Crystal; Symmetry; System; expt.; Method; Remark; Result
B1-phase AlN with Er occupying 4.17% of cation sites; -; zero external stress, random alloy modelled by one Al46Er2N48 SQS; -; DFT (LDA); not checked against measurements; a 4.057 Å
8-formula-unit perovskite SrHfO3 cell containing 2 Sc in place of Hf and 1 vacant O site; -; cell relaxed to zero stress, most favorable configuration found, in space group Pm, pseudocubic coordinate system with a ≤ b ≤ c; -; DFT (LDA); not checked against measurements; "lattice constant a 4.022 Å; b-axis lattice constant 4.029 Å; c-axis lattice constant 4.037 Å; cell volume per formula unit 65.41 Å3; mean bridging-anion bond angle between neighbouring octahedra 156.0 deg; maximum deviation of the cell angles from 90° 0.3 deg"
wurtzite GaN co-doped with Zn (12.5% of cation sites) and W (4.17% of cation sites); -; zero external stress, random alloy modelled by one Ga40Zn6W2N48 SQS; -; DFT (r2SCAN); not checked against measurements; "a 3.209 Å; c-axis lattice parameter 5.207 Å"
layered-hexagonal Al0.67Sc0.33N (constrained flat) with O at a 6.25% anion-site fraction and cation vacancies at a 2.08% cation-site fraction for charge balance; -; zero external stress, random alloy modelled by one Al31Sc16N45O3 SQS; -; DFT (LDA); not checked against measurements; "a 3.406 Å; c-axis lattice parameter 4.228 Å"
BaCu; P63/mmc; -; a = 4.499, c = 16.25 Å; DFT (r2SCAN); without dispersion, so weakly bound layers or chains may lie too far apart; "lattice constant a 4.456 Å; c-axis lattice parameter 16.694 Å"
wurtzite AlN with Gd on 33.3% of the cation sites; -; stress-free, one quasi-random Al32Gd16N48 cell; -; DFT (r2SCAN); not checked against measurements; "a 3.356 Å; c-axis lattice parameter 5.248 Å"
polar Pca2₁ phase of ZrO2 with 12.5 cat.% Y and compensating vacancies on 3.12% of O sites; -; zero external stress, random alloy modelled by one Zr28Y4O62 SQS; -; r²SCAN+rVV10; a more distorted form of the stress-free polar phase is lower; "a 5.283 Å; b lattice parameter 5.101 Å; c-axis lattice parameter 5.153 Å"
AlN:Er (16.7 cat%), layered hexagonal structure with the layers fixed flat; -; zero external stress, random alloy modelled by one Al40Er8N48 SQS; -; r²SCAN+rVV10; not checked against measurements; "a 3.392 Å; c-axis lattice parameter 4.358 Å"